## bare Mo(110), reaction Hf(NMe2)4 → C8H23HfN4* + H* (by C-H scission; Hf(NMe2)4 = tetrakis(dimethylamido)hafnium) at a full inhibitor layer of pyridine (bound by pyridine → C5H4N* + ½ H2; 4.6 per nm²), 1.54 nm² cell
r2SCAN+rVV10 results
remark: not checked against measurements
transition-state level, with the zero of energy at the separated reactants: 1.46 eV
ETS − EIS, with the adsorbed state as initial state (IS): 2.16 eV
transition-state destabilization by the inhibitor (positive if raised), inhibited minus uninhibited surface at their respective best sites: 4.71 eV

## SiO2 (amorphous, dried, strained exposed Si, 1.4 free OH/nm²), reaction SiH3Me → SiH2Me* + H* (opening one of the surface's Si-O bonds; SiH3Me = methylsilane), 1.45 nm² surface unit cell
optB88-vdW//r2SCAN+rVV10 results
remark: r2SCAN+rVV10 missed its lab check on barriers; one patch of a glass that a learned potential made; the slab has a lower form
ETS − EIS, with the adsorbed state as initial state (IS): 0.34 eV
transition-state level, with the zero of energy at the separated reactants: -0.21 eV

## B-doped wurtzite AlN (25% of cations replaced), dopants in full columns along [0001], lowest unconstrained ferroelectric switching pathway identified for 48 f.u., Al36B12N48 supercell, zero external stress
r2SCAN+rVV10 results
remark: not checked against measurements
ferroelectric switching energy barrier: 86.9 meV per formula unit

## transition state for the gas-phase silylation reaction NbCl5 + SiH4 → Nb(SiH3)Cl4 + HCl, singlet PES
ωB97X-D3(BJ) results
imaginary-mode wavenumber (magnitude): 270 cm⁻¹
Nb–H bond length (additional bond between the reactants): 2.16 Å
bond order (Mayer) of the additional Nb···H bonding interaction between the reactants: 0.13
overall charge on the first reactant's atoms by Hirshfeld (stockholder) partitioning: -0.04 e

## isolated Ta⁰–Tl⁰ atom pair, lowest electronic state found, head-on collision, vs. center-of-mass energy
scalar-relativistic MP2 results
remark: not checked against measurements
turning-point distance for a collision energy of 300 eV: 1.021 Å

## BN (boron nitride) (F-43m), C at the N position neighboring a N vacancy (C_N–V_N), charge +2, atom: N with 4 B at 1.47 to 1.64 Å, 2.5 Å from the defect
PBEsol ΔSCF on r2SCAN geometries results
remark: such values missed their lab check
N 1s XPS chemical shift relative to the defect-free host: 1.64 eV

## amorphous oxide with a metal composition of In:Ga:Zn = 3:1:1, O atom (bonded to 1 In, 1 Ga and 2 Zn; 2.86 Å from the defect) at an O vacancy holding two H (charge +2; as one H on metal and a hydroxyl; the missing O was bonded to 3 In and 1 Ga; nearest metals Ga at 1.7 Å, In at 2.3 Å, In at 2.6 Å, In at 2.9 Å and In at 3.3 Å)
r2SCAN results
remark: such values missed their lab check; a learned potential made the glass
¹⁷O quadrupolar coupling constant C_Q: -2.44 MHz
quadrupole asymmetry parameter η: 0.80

## 4H-silicon carbide (P63mc), V_Si-mediated Sn_Si diffusion, path: the lowest for long-range travel within one plane, charge -2
PBEsol results
remark: not checked against measurements
activation energy for migration: 2.72 eV

## one added water molecule (whole or as two hydroxyls) in amorphous In-Ga oxide (In:Ga = 1:1), at a site beside a void where it rests at charge 0 as two hydroxyls, with O bonded to Ga at 1.86 Å, In at 2.05 Å, and O bonded to In at 2.12 Å, In at 2.17 Å, Fermi level at the conduction band minimum, against water vapour
HISS results
remark: a learned potential made the glass; not checked against measurements, and a related check on crystals missed; without dispersion; one site in one model; includes a lasting rearrangement of the glass
formation energy in charge state 0: -1.29 eV

## amorphous Al2O3 surface bearing 7.2 OH groups per nm², reaction O-H* + Hf(NMe2)4 → O-Hf(NMe2)3* + HNMe2 (Hf(NMe2)4 = tetrakis(dimethylamido)hafnium) at a full inhibitor layer of bis(dimethylamino)dimethylsilane (bound by SiMe2(NMe2)2 + H* → SiC4H12N* + C2H7N; 1.8 per nm²), less one molecule per cell,, 10 Pa gas pressure, 1.11 nm² cell
transition-state theory on optB88-vdW//r2SCAN+rVV10 results
remark: not checked against measurements; one patch of a glass that a learned potential made; the slab has a lower form; with estimated vibrations
log10 of the reaction probability per impingement at T = 250 °C: 0.0

## wurtzite AlN (P63mc), Al on N's site, charge +3, spin 1/2, about C1 symmetry, nucleus: N with 4 Al at 1.83 to 1.93 Å, 2.82 Å from the atom with the most spin
r2SCAN on HSE06 geometries results
remark: this charge is never the stable one
CQ(¹⁴N): -0.30 MHz
N↑ − N↓ in the atom's Voronoi cell: 0.060 electrons

## isolated As⁰–Rb⁰ atom pair, lowest-energy state found, with respect to the isolated atoms
scalar-relativistic ωB97M-V results
remark: not checked against measurements
interatomic potential energy U(r) at r = 0.3 Å: 7879.1 eV
interatomic potential energy U(r) at r = 0.35 Å: 5306.8 eV
interatomic potential energy U(r) at r = 0.4 Å: 3704.2 eV
interatomic potential energy U(r) at r = 0.45 Å: 2639.9 eV
interatomic potential energy U(r) at r = 0.5 Å: 1944.2 eV
interatomic potential energy U(r) at r = 0.6 Å: 1094.6 eV

## isolated H⁰–Zr⁰ atom pair, lowest electronic state found, head-on collision, vs. center-of-mass energy
scalar-relativistic PBE0 results
remark: not checked against measurements
turning-point distance for a collision energy of 1000 eV: 0.181 Å
turning-point distance for a collision energy of 3000 eV: 0.0960 Å

## gaseous GeH2(OMe)2, name: dimethoxygermane
ωB97M-V//ωB97X-D3(BJ) results
O 2p character of the orbital vacated on vertical ionization: 77 %
H 1s character of the orbital vacated on vertical ionization: 15 %
C 2p character of the orbital vacated on vertical ionization: 6 %
root-mean-square radius of the orbital emptied on vertical ionisation: 1.9 Å

## GaN (gallium(III) nitride), Fe interstitial defect (Fe_i), charge +2, spin 2, about Cs symmetry, nucleus: Ga with 4 N at 1.89 to 2.06 Å and 1 Fe at 2.52 Å, 2.52 Å from the atom with the most spin, mean of 2 alike
PBEsol on HSE06 geometries results
remark: the sign means little, as η is near 1
⁶⁹Ga quadrupole coupling constant: 33.3 MHz

## NiAl(110) (clean surface), P atom (bonded to 3 Cl, and to Ni of the surface) of intact adsorbed PCl3, 1.08 nm⁻² coverage
PBEsol ΔSCF on r2SCAN+rVV10 geometries results
remark: not checked against measurements; at best metastable, as a reacted form is lower
P 2p3/2 chemical shift from phosphorus bonded to 3 Cl in the free PCl3 molecule, vacuum-referenced by adding the adsorbate-free surface's work function: -2.87 eV

## gas-phase ligand exchange RhCp(CO)2 + Al(CH3)3 → Rh(CH3)(CO)2 + Al(CH3)2Cp
r2SCAN-D4//ωB97X-D3(BJ) results
remark: not checked against measurements; the saddle lies below the separated products; part of the path wasn't followed, so the barrier may be higher
enthalpy of the singlet transition state relative to the separated reactants at 298 K: 45.3 kJ mol⁻¹

## TiN(100) (clean surface), surface Ti atom (bonded to 5 N, and to Cl of the adsorbate; 0.1 Å below the adsorbate-free surface's top heavy atom; one of 3 alike) beside reacted SiCl4 (split into Cl3Si (on Ti) and Cl (on Ti)), 0.86 nm⁻² coverage
r2SCAN on r2SCAN+rVV10 geometries results
remark: other products may be lower
Ti Bader charge (ground state): 1.87 e
Bader charge on Ti in the core-hole state, including the charge of the hole: 1.49 e
full span of initial-state Ti 2p3/2 XPS shifts within the set of like atoms (highest − lowest): 0.34 eV

## a-InGaZnO4 cooled at a rate of 270 × 10¹² K/s, O atom (bonded to 1 In, 1 Ga and 1 Zn; 2.71 Å from the defect) at interstitial H (charge +1; as a hydroxyl; nearest metals Zn at 2.4 Å, Zn at 2.5 Å, Ga at 2.6 Å, In at 2.8 Å and Zn at 2.8 Å)
r2SCAN results
remark: such values missed their lab check; a learned potential made the glass; includes a lasting rearrangement of the glass
¹⁷O quadrupolar coupling constant C_Q: 4.57 MHz
quadrupole asymmetry parameter η: 0.30

## adsorbed SiFI3 on Si-terminated NiSi2(111)
r2SCAN+rVV10//rev-vdW-DF2 results
remark: the same calculation in rev-vdW-DF2 missed its lab check on binding energies
harmonic ΔG_ads at 200 °C, 10 Pa: 0.68 eV
harmonic ΔG_ads at 300 °C, 10 Pa: 0.95 eV
harmonic ΔG_ads at 400 °C, 10 Pa: 1.22 eV

## wurtzite AlN with B on 6.25% of the cation sites, stress-free, one quasi-random Al45B3N48 cell
r2SCAN results
longitudinal wave velocity along the c axis at constant electric displacement: 11.27 km/s

## SiH3(NMe2) adsorbed on bare monoclinic HfO2(001), molecular adsorbate, areal density 0.95 nm⁻²
r2SCAN+rVV10 results
remark: the surface is metastable, as it has a lower form; at best metastable, as a reacted form is lower in r2SCAN+rVV10; a bond of the surface opens
deformation energy of the surface: 1.30 eV
adsorbate contribution to the deformation energy: 2.28 eV
interaction energy between the deformed adsorbate and the deformed surface: -5.70 eV
nonlocal vdW term of the adsorption energy: -0.39 eV

## fcc Ir(111) / 1 atomic plane of rock-salt TiN(001) / fcc Ir(111) junction, bottom-to-top order, 16:11:16 commensurate interface supercell (surface cells per layer), max. strain 2.4%, layer-to-layer twist of close-packed rows 4°, then 4°, top and bottom electrodes aligned
LAK + Landauer transport results
remark: the same calculation in r2SCAN missed its lab check on sharp joins of pure metals; an idealized interface
RA product: 1.45 fΩ m²
⟨R⟩, average electron reflection probability: 73.1 %
areal Landauer conductance: 0.5043 ×10¹⁵ S/m²

## sulfur at the Σ9 (221)[1-10] symmetric tilt grain boundary in fcc iridium, solute replacing Ir at 0.9 Å from the GB plane, coverage of 1 atom per 0.89 nm²
r2SCAN results
remark: this method missed its lab check; the solute relaxes over 1 Å off that site
segregation energy ΔE_seg from a bulk Ir substitutional site (negative if bound): -1.28 eV